First-principles data

orthorhombic ordered ZrNbAl0.75Ga0.25 (space group Amm2) was studied in PBEsol (remark: without LO-TO splitting), where its maximum zone-center phonon frequency (no LO-TO splitting) equals 337 cm^-1.
Within DD-r2SCANH, tetragonal CdO4Rb2Zr (space group I-4) (using the K2CdZrO4 cell parameters) is found to have a calculated bandgap of 5.94 eV.
hexagonal LiPSr (space group P-6m2) (+2.4% (11-20) biaxial strain) was studied in HSE06, where its calculated min. direct gap equals 1.720 eV, its strain energy equals 8.176 meV per atom and its direction-averaged in-plane stress σ_ip (positive for tension) equals 2.320 GPa.
tetragonal TiZnZr (space group I4mm) was studied in PBEsol, where its V/N equals 17.7 Å³ per atom.
Within PBEsol, AlGa2P2Sb (space group Cm) (+1% biaxial strain in the (100) plane) (remark: without LO-TO splitting) is found to have a maximum zone-center phonon frequency (no LO-TO splitting) of 418 cm^-1.
orthorhombic calcium indium sulfide (CaIn2S4) (space group Cccm) (using the CaGa2S4 cell parameters) was studied in HSE06, where its calculated bandgap equals 3.19 eV. When unstrained CaIn2S4 (Fd-3m) is measured, the band gap is 1.98 eV.
orthorhombic zinc metasilicate (ZnSiO3) (space group Amm2) was studied in AFQMC, where its E_coh equals 5.310 eV/atom.
Within PBE0, rhombohedral ordered In0.2Ga0.8P0.6As0.4 (space group R3m) is found to have a calculated bandgap of 2.25 eV.
Within Stillinger-Weber (force field), rhombohedral ordered Cd0.25Hg0.75Te (space group R3m) is found to have a V/N of 33.8 Å³ per atom.
Within rVV10, monoclinic HfSeTe (space group C2/m) is found to have a D(E) averaged from about 0.2 eV below to about 0.2 eV above E_F of 0.121 states/eV per atom.
tetragonal NiPd4 (space group I4/mmm) ([110] axis strained uniaxially by +1%) was studied in HSE06, where its V/N equals 14.4 Å³ per atom.
Within HSE06, antiperovskite Ca3OSn (+1.5% (111) biaxial strain, out-of-plane dimension fixed) (remark: without LO-TO splitting) is found to have a maximum zone-center phonon frequency (no LO-TO splitting) of 280 cm^-1.